First-principles data

vdW-DF run on IrMg3Ca2 (P63/mmc), La-for-Ca substitution (LaCa), site fraction 1/12 (remark: doubtful: it includes the strain energy of another functional's geometry) finished: substitutional energy = 0.01 eV
vdW-DF3-opt2 run on Y5RhPd4 (P4/mmm), (101) surface, 6.8 Å film finished: WF = 3.82 eV
HISS run on MgHfPt2Sb2 (I-42d) finished: calculated lowest direct bandgap = 0.356 eV, mh* (harmonic average over directions) = 0.111 m0
r2SCAN run on Mg4Pt2GaGe (P-6m2), (11-20) surface, 4.4 Å film finished: electronic density of states near the Fermi level (within about 0.2 eV) = 0.575 states/eV per atom
HISS run on BiMgS2Br (C2/m), (100) surface, t_film = 12.6 Å finished: calculated band-gap energy = 2.36 eV
HSE06 run on HfTe4 (P4/mcc), (110) surface, t_film = 18.4 Å (remark: doubtful: it includes the strain energy of another functional's geometry) finished: γ_surf = 0.08 J/m^2
r2SCAN run on RhTlCs2Cl6 (Fm-3m) finished: calculated max. energy gap near EF = 1.877 eV, calculated HOMO-LUMO energy gap ΔEHL = 1.877 eV
r²SCAN+rVV10+SOC run on Cs2RbGaF6 (Fm-3m), (110) surface, 6.5 Å film finished: E_vac − E_CBM = 1.11 eV
PBEsol run on barium disilicide (BaSi2) (P6/mmm), neutral S in an interstitial position (S_i), 36 atoms/cell finished: electronic density of states near the Fermi level (within about 0.4 eV) = 0.525 states/eV per atom
HSE06 run on InCa5Si2 (Fmmm), neutral N in an interstitial position (N_i), 32 atoms/cell finished: electronic density of states near the Fermi level (within about 0.4 eV) = 0.421 states/eV per atom
PBEsol run on IrBiSb (P21/c) finished: cell volume per atom = 23.3 Å^3/atom
PET-OMat-S (machine-learned potential) run on Ir2Ta (Pnma), Nb-for-Ta substitution (NbTa), site fraction 1/8 finished: substitutional energy = 0.29 eV